Computed values

HfW2Si6 (C222); r²SCAN; ρ: 9.330 g/cm^3; mean distance to the closest neighbouring atom: 2.549 Å; cell parameter a: 4.797 Å; b-axis lattice constant: 8.141 Å; cell length c: 6.514 Å; average distance from the W site to its 10 nearest neighbors: 2.673 Å
PtSnTe3S (P3m1), -0.5% uniaxial strain along [11-20]; r2SCAN+D3(BJ); calculated VBM–CBM gap: 0.00 eV
Sr2Cu3AgTe4 (C222); PBEsol; formation energy: -0.61 eV/atom
CoAuCu (P3m1); MS-B86bl; mean atomic volume: 13.8 Å³ per atom